{"formula": "NiGeF6", "sg": "R-3, rhombohedral", "xc": "DFT (PBEsol)", "bulk elastic modulus [GPa]": 39}
{"formula": "InSnSb2", "sg": "R-3m, rhombohedral", "xc": "DFT (PBEsol)", "bulk elastic modulus [GPa]": 58}
{"formula": "Nb6CN5", "sg": "P-3m1, trigonal", "xc": "DFT (PBEsol)", "bulk elastic modulus [GPa]": 325}
{"formula": "ScPt2Zn2Ga2", "sg": "R-3m, rhombohedral", "xc": "DFT (PBEsol)", "bulk elastic modulus [GPa]": 137}
{"formula": "MgYScHfO6", "sg": "R3, rhombohedral", "xc": "SevenNet-0 (machine-learned potential)", "bulk elastic modulus [GPa]": 143}
{"formula": "In3Ga4P4As3", "sg": "R3m", "xc": "GFN1-xTB (tight binding)", "bulk elastic modulus [GPa]": 64}
{"formula": "In2Al2P3Sb", "sg": "R3m, rhombohedral", "xc": "PET-MAD-S 1.6 (machine-learned potential)", "bulk elastic modulus [GPa]": 64}
{"formula": "Rb2PdCl3Br", "sg": "Amm2, orthorhombic", "xc": "PET-MAD-S 1.6+D3(BJ) (machine-learned potential)", "bulk elastic modulus [GPa]": 14}
{"formula": "GaAl4Sb5", "sg": "I-4m2", "xc": "DFT (PBEsol)", "bulk elastic modulus [GPa]": 53}
{"formula": "SrSn2Se3", "sg": "P-3m1, trigonal", "xc": "DFT (PBEsol)", "bulk elastic modulus [GPa]": 52}
{"formula": "TaCu2", "sg": "P6/mmm, hexagonal", "xc": "MACE-MPA-0 (machine-learned potential)", "bulk elastic modulus [GPa]": 191}
{"formula": "FrTl2NbSeS3", "sg": "Cm", "xc": "DFT (PBEsol)", "bulk elastic modulus [GPa]": 13}
{"formula": "Ti2GeO6", "sg": "P-31m, trigonal", "xc": "MACE-MPA-0 (machine-learned potential)", "bulk elastic modulus [GPa]": 210}
{"formula": "Pd8SiGe3", "sg": "I4mm, tetragonal", "xc": "DFT (PBEsol)", "bulk elastic modulus [GPa]": 176}
{"formula": "BaCu2Al", "sg": "P63/mmc, hexagonal", "xc": "PET-OMat-S (machine-learned potential)", "bulk elastic modulus [GPa]": 46}
{"formula": "Pt6SnSb", "sg": "Fm-3m, cubic", "xc": "DFT (PBEsol)", "bulk elastic modulus [GPa]": 223}
{"formula": "Cs6OTeS", "sg": "P3m1, trigonal", "xc": "optPBE-vdW", "bulk elastic modulus [GPa]": 15}
{"formula": "pilsenite (Bi4Te3)", "sg": "R-3m, rhombohedral", "xc": "PET-OMAD-S (machine-learned potential)", "bulk elastic modulus [GPa]": 35}
{"formula": "ScZn2GaAl", "sg": "Imm2, orthorhombic", "xc": "DFT (r2SCAN)", "bulk elastic modulus [GPa]": 91}
{"formula": "In4S4TeSe", "sg": "Imm2", "xc": "DFT (PBEsol)", "bulk elastic modulus [GPa]": 17}
{"formula": "BaCaOSe", "sg": "P63mc, hexagonal", "xc": "hybrid DFT (HSE06)", "bulk elastic modulus [GPa]": 46}
{"formula": "Sn2Si8GeC", "sg": "Cm, monoclinic", "xc": "DFT (PBEsol)", "bulk elastic modulus [GPa]": 87}
{"formula": "YCo2NiB", "sg": "P4/mmm", "xc": "DFT (PBEsol)", "bulk elastic modulus [GPa]": 180}
{"formula": "MgCd6SeTe6", "sg": "R3m", "xc": "DFT (PBEsol)", "bulk elastic modulus [GPa]": 41}
{"formula": "Sr2PtPd3", "sg": "R-3m", "xc": "PET-MAD-S 1.6 (machine-learned potential)", "bulk elastic modulus [GPa]": 92}
{"formula": "TaWTi2C4", "sg": "R3m", "xc": "DFT (PBEsol)", "bulk elastic modulus [GPa]": 313}
{"formula": "Sc2RhSn", "sg": "P4/mmm, tetragonal", "xc": "DFT (PBEsol)", "bulk elastic modulus [GPa]": 100}
{"formula": "HgGeO3", "sg": "R-3c, rhombohedral", "xc": "MACE-MPA-0 (machine-learned potential)", "bulk elastic modulus [GPa]": 167}
{"formula": "La2PdZnAs2O2", "sg": "P-4m2", "xc": "MACE-MPA-0 (machine-learned potential)", "bulk elastic modulus [GPa]": 85}
{"formula": "Hf2Zr2CN3", "sg": "P4/mmm, tetragonal", "xc": "DFT (PBEsol)", "bulk elastic modulus [GPa]": 270}
{"formula": "SrMg2Y", "sg": "Fm-3m", "xc": "DFT (PBEsol)", "bulk elastic modulus [GPa]": 31}
{"formula": "Ca2N2Se", "sg": "C2/c, monoclinic", "xc": "DFT (PBEsol)", "bulk elastic modulus [GPa]": 40}